First-principles data

According to SevenNet-0 (machine-learned potential), Ge2ScY (Amm2) (remark: without LO-TO splitting) has a highest zone-center phonon frequency of 182 cm-1. According to PET-MAD-S 1.6 (machine-learned potential), LaLiO2 (R-3m) (remark: without LO-TO splitting) has a highest zone-center phonon frequency of 765 cm-1. According to PET-MAD-S 1.6 (machine-learned potential), Ge2HfO8Sn (Cmmm) (remark: without LO-TO splitting) has a highest zone-center phonon frequency of 822 cm-1. According to SOGGA11, AlCuIrNi (F-43m) (remark: without LO-TO splitting) has a highest zone-center phonon frequency of 299 cm-1.